MoP (P-6m2), Bi impurity, chemical-potential range limited by precipitation of the pure elements or by vacancies forming spontaneously, without other compounds as competing phases by optB86b-vdW on r2SCAN geometries (remark: the same calculation in r2SCAN missed its lab check; this route is in doubt) => activation energy for Mo-vacancy-mediated diffusion at equilibrium under Mo-rich conditions, referenced to the most stable site 8.37 eV, activation energy for Mo-vacancy-mediated diffusion at equilibrium under P-rich conditions, referenced to the most stable site 4.36 eV
MoC (P-6m2), dissolved Cr, rich limits set by the pure elements or spontaneous vacancies, ignoring other compounds by RPBE on r2SCAN geometries (remark: the same calculation in r2SCAN missed its lab check) => activation energy for Mo-vacancy-mediated diffusion at equilibrium under Mo-rich conditions, referenced to the most stable site 8.48 eV, activation energy for Mo-vacancy-mediated diffusion at equilibrium under C-rich conditions, referenced to the most stable site 8.11 eV
Mo3Si (Pm-3n), Cd impurity, chemical-potential range limited by precipitation of the pure elements or by vacancies forming spontaneously, without other compounds as competing phases by r²SCAN (remark: this method missed its lab check; this route is in doubt) => activation energy for Mo-vacancy-mediated diffusion at equilibrium under Mo-rich conditions, referenced to the most stable site 6.25 eV, activation energy for Mo-vacancy-mediated diffusion at equilibrium under Si-rich conditions, referenced to the most stable site 4.04 eV